Crystal	Space group	Functional	Result
Gd2RuO6	C2/c	r²SCAN and HSE06	electronic contribution to the dielectric constant 4.80; ε<sub>ion</sub> 13.6; n 2.19; refractive index anisotropy (Δn) 0.129; reflectivity below the band gap 0.139; electronic part of the polarisability (α<sub>el</sub>) 15.8 Å³ per formula unit
KGd(CO3)2	C2/c	HSE06 hybrid DFT	electronic contribution to the dielectric constant 2.63; n 1.62; refractive index anisotropy (Δn) 0.124; reflectivity below the band gap 0.056; electronic part of the polarisability (α<sub>el</sub>) 11.2 Å³ per formula unit
CaGa2Te4	I422	HSE06 hybrid DFT	electronic contribution to the dielectric constant 8.79; n 2.96; refractive index anisotropy (Δn) 0.473; reflectivity below the band gap 0.246; electronic part of the polarisability (α<sub>el</sub>) 37.3 Å³ per formula unit
rhombohedral niobium titanium phosphate	R3c	HSE06 hybrid DFT	electronic contribution to the dielectric constant 3.24; n 1.80; refractive index anisotropy (Δn) 0.042; reflectivity below the band gap 0.082; electronic part of the polarisability (α<sub>el</sub>) 24.1 Å³ per formula unit